Calculated properties

Calculations on the (10-10) surface of wurtzite MgTe [P63mc, hexagonal] (16.0 Å film) with r²SCAN+D3(BJ) (remark: doubtful: it includes the strain energy of another functional's geometry) yield an E_surf of 0.44 J/m2.
With RPBE+D3, we obtain for the (11-20) surface of SrPbF4 [R-3m] (8.3 Å film) (remark: doubtful: it includes the strain energy of another functional's geometry) an E_surf of 0.42 J/m2.
With PET-OMAD-S (machine-learned potential), we obtain for the (100) surface of tetragonal Ag2NaSbS4 [I-42m, tetragonal] (12.1 Å film) an E_surf of 0.31 J/m2.
With DFT (PBEsol), we obtain for the (111) surface of antifluorite K2S (8.6 Å film) (remark: doubtful: it includes the strain energy of another functional's geometry) an E_surf of 0.20 J/m2.
With MEAM (force field), we obtain for the (11-20) surface of ζ-Nb4C3 (7.8 Å film) an E_surf of 2.51 J/m2.
With PW91, we obtain for the (0001) surface of hexagonal NbSi2 (10.9 Å film) (remark: doubtful: it includes the strain energy of another functional's geometry) an E_surf of 2.18 J/m2.
Calculations on the (110) surface of CsCl-type AlFe (4.1 Å film) with PET-OMat-S (machine-learned potential) yield an E_surf of 1.66 J/m2.
Calculations on the (010) surface of monoclinic In6P3Sb2As [Cm, monoclinic] (19.5 Å film) with DFT (PBEsol) yield an E_surf of 0.46 J/m2.
With DFT-LDA, we obtain for the (0001) surface of hcp Ni [P63/mmc] (8.0 Å film) an E_surf of 2.41 J/m2. Experiment gives Ni (Fm-3m) a mean surface energy of 1.86 J/m² (in ultra high vacuum or helium).
Calculations on the (010) surface of orthorhombic MoWGeSi3 [Amm2, orthorhombic] (6.8 Å film) with AM05 (remark: doubtful: it includes the strain energy of another functional's geometry) yield an E_surf of 2.42 J/m2.
Calculations on the (010) surface of Au2O3 [Fdd2] (9.6 Å film) with MACE-MPA-0 (machine-learned potential) yield an E_surf of 0.96 J/m2.
Calculations on the (111) surface of cubic ZrCs2I6 (6.7 Å film) with DFT (PBEsol) yield an E_surf of 0.06 J/m2.
With optB86b-vdW, we obtain for the (11-20) surface of PtSeTe [P-3m1] (7.8 Å film) (remark: doubtful: it includes the strain energy of another functional's geometry) an E_surf of 0.99 J/m2.
Calculations on the (100) surface of monoclinic TaLaSr2As4 [C2/m, monoclinic] (14.3 Å film) with revPBE (remark: doubtful: it includes the strain energy of another functional's geometry) yield an E_surf of 0.99 J/m2.
With DFT (PBEsol), we obtain for the (110) surface of WMoSi4 [Cmme] (7.8 Å film) an E_surf of 2.80 J/m2.
With MACE-MPA-0+D3(BJ) (machine-learned potential), we obtain for the (11-20) surface of trigonal HgMgO2 [P3m1, trigonal] (10.1 Å film) an E_surf of 0.59 J/m2.
Calculations on the (001) surface of NaCO2 [P21/c] (20.8 Å film) with SevenNet-0+D3(BJ) (machine-learned potential) yield an E_surf of 1.50 J/m2.
With PET-MAD-S 1.6+D3(BJ) (machine-learned potential), we obtain for the (11-20) surface of trigonal AlGaInAs3 [P3m1, trigonal] (10.4 Å film) an E_surf of 0.79 J/m2.
Calculations on the (100) surface of rutile VO2 [P42/mnm] (11.5 Å film) with vdW-DF-cx (remark: doubtful: it includes the strain energy of another functional's geometry) yield an E_surf of 0.98 J/m2.
Calculations on the (0001) surface of Fe2Ni [P-3m1] (7.4 Å film) with EAM (force field) yield an E_surf of 1.89 J/m2.
With DFT (PBE), we obtain for the (100) surface of orthorhombic NiGe [Pnma, orthorhombic] (7.9 Å film) (remark: doubtful: it includes the strain energy of another functional's geometry) an E_surf of 1.65 J/m2.
With MACE-MPA-0 (machine-learned potential), we obtain for the (10-10) surface of PbSnS2 [R-3m] (7.3 Å film) an E_surf of 0.23 J/m2.
Calculations on the (100) surface of monoclinic AlInO3 [C2/m, monoclinic] (12.6 Å film) with DFT (PBE) (remark: doubtful: it includes the strain energy of another functional's geometry) yield an E_surf of 0.36 J/m2.
Calculations on the (010) surface of monoclinic InAl3P2Sb2 [Cm, monoclinic] (10.6 Å film) with PBE+D3 (remark: doubtful: it includes the strain energy of another functional's geometry) yield an E_surf of 0.72 J/m2.
With DFT (PBEsol), we obtain for the (110) surface of AlAs (22.3 Å film) (remark: doubtful: it includes the strain energy of another functional's geometry) an E_surf of 0.81 J/m2.
Calculations on the (10-10) surface of trigonal InTi2N3 [P-3m1, trigonal] (8.0 Å film) with DFT (PBE) (remark: doubtful: it includes the strain energy of another functional's geometry) yield an E_surf of 1.20 J/m2.
With LAK, we obtain for the (100) surface of HfO2 [P42/nmc] (5.3 Å film) (remark: doubtful: it includes the strain energy of another functional's geometry) an E_surf of 2.03 J/m2.
Calculations on the (010) surface of Ta2NbC3 [Immm] (9.0 Å film) with PBE+rVV10L (remark: doubtful: it includes the strain energy of another functional's geometry) yield an E_surf of 1.87 J/m2.
With PET-MAD-S 1.6 (machine-learned potential), we obtain for the (110) surface of rocksalt NbC [Fm-3m, cubic] (12.6 Å film) an E_surf of 3.25 J/m2. In experiments on NbC (Fm-3m), the mean surface energy is 2.35 J/m².
With SevenNet-0 (machine-learned potential), we obtain for the (100) surface of monoclinic AlGaO3 (17.5 Å film) an E_surf of 0.61 J/m2.
Calculations on the (001) surface of rutile-type ZrO2 (8.1 Å film) with MACE-MPA-0 (machine-learned potential) yield an E_surf of 1.73 J/m2. In the lab, ZrO2 (phase not stated) shows a mean surface energy of 0.6 J/m².
With PET-OMAD-S (machine-learned potential), we obtain for the (010) surface of monoclinic Nb4As3P [Cm, monoclinic] (8.5 Å film) an E_surf of 2.45 J/m2.